Within DD-RSH-CAM, cobalt replacing gallium in ordered Ga₀.₅Al₀.₅Sb in P4̄m2, No. 115 (chemically ordered alloy) (remark: this charge state isn't settled) is found to have a d_NN(Co–Sb) at q = -1 of 2.65 Å and a displacement of Co from the lattice site in charge state -1 of 0.01 Å.